DFT (PBEsol) gives a neutral missing Ge atom (v_{Ge}) in a sheet of GeS (32-atom cell) a valence band maximum below the vacuum level of 5.22 eV.
Experimentally, SiO2 (amorphous) has an ionisation energy of 9.4 eV. DFT (PBEsol) gives the (110) face of orthorhombic tridymite (SiO2) in C222_1, #20 (4.4 Å film) a valence band maximum below the vacuum level of 8.37 eV.
HSE06 hybrid DFT predicts that a sheet of AlB3N4 has a valence band maximum below the vacuum level of 6.32 eV.
DFT (PBEsol) gives beta-GaAlO3(100) (6.0 Å film) a valence band maximum below the vacuum level of 7.22 eV.